{"compound": "amorphous SiO₂ with 4.1×10¹⁴ OH/cm²", "system": "reaction RuCpEt(CO)2 → Ru(C5H5)Et(CO)* + CO (RuCpEt(CO)2 = dicarbonyl(cyclopentadienyl)(ethyl)ruthenium) at a full inhibitor layer of (dimethylamino)trimethylsilane (bound by SiMe3(NMe2) + H* → SiC3H9* + C2H7N; 2.8 per nm²), less one molecule per cell,, in-plane cell area 1.45 nm²", "method": "optB88-vdW//r2SCAN+rVV10", "remark": "not checked against measurements; one patch of a glass that a learned potential made; the slab has a lower form", "apparent activation energy relative to the separated reactants [eV]": 1.38, "Ea from the adsorbed state [eV]": 2.33, "change in transition-state energy on inhibition, inhibited minus uninhibited, most favourable site on each surface [eV]": 0.36, "reaction energy with the products still adsorbed, referenced to the separated reactants [eV]": 1.17, "ΔE_rxn (separated reactants → separated products) [eV]": 1.45}